DFT results

With MS2, we obtain for neutral antisite Si on the Rh sublattice in YbRh2Si2 (space group I4/mmm) (supercell of 25 atoms) a DOS near E_F (about ±0.4 eV) of 0.389 states/eV per atom.